r2SCAN+rVV10 predicts that Ag$_2$Ca$_3$NaO$_6$ [No. 8] has a V/N of 13.3 Å3/atom.

PBEsol predicts that Pb$_7$Cs [No. 166] has a total magnetic moment per atom of 0.00 Bohr magnetons per atom.